Calculated properties

Crystal	Method	Remark	Result
a-GeSbTeSe (atomic ratio Ge:Sb:Te:Se = 22:15:33.4:29.6)	r2SCAN+D3	a learned potential made the glass	ΔE_f -0.078 eV atom⁻¹
a-Si–Al–P–Mg–O (21.3 at.% Si, 6.2 at.% Al, 4.5 at.% P, 2.4 at.% Mg and 65.6 at.% O)	r2SCAN+rVV10	a learned potential made the glass	c_v (harmonic, 100 K) 0.269 J/(g K); c_v (harmonic, 150 K) 0.423 J/(g K); c_v (harmonic, 200 K) 0.551 J/(g K); c_v (harmonic, 250 K) 0.659 J/(g K); c_v (harmonic, 300 K) 0.748 J/(g K); c_v (harmonic, 400 K) 0.884 J/(g K)
a-Hf–Ta–Ge–O (12.9 at.% Hf, 11.6 at.% Ta, 6.9 at.% Ge and 68.6 at.% O)	r2SCAN+rVV10	a learned potential made the glass; this method failed its lab check; its conductivities tend to be low	AF thermal conductivity at 300 K 0.692 W/mK; thermal diffusivity a (T = 300 K) 0.301 mm²/s
a-Zn–Sn–O (32.2 at.% Zn, 11.9 at.% Sn and 55.9 at.% O)	r2SCAN	a learned potential made the glass	static dielectric constant 14.360